Simulation summary

With DFT (r2SCAN), we obtain for Ni2CoAl5 [Imm2] a density of 5.124 g/cm³, a mean distance to the nearest neighbour of 2.551 Å, a lattice constant a of 3.553 Å, a lattice constant b of 3.676 Å, a lattice constant c of 15.44 Å and a mean distance from the Co site to its 12 nearest neighbours of 2.609 Å.
Calculations on Ca2W2N5 [C2/m] with DFT-PBEsol yield a density of 6.629 g/cm³, a mean distance to the nearest neighbour of 1.970 Å, a lattice constant a of 12.33 Å, a lattice constant b of 3.677 Å, a lattice constant c of 5.812 Å and a β of the conventional cell of 100.1 °.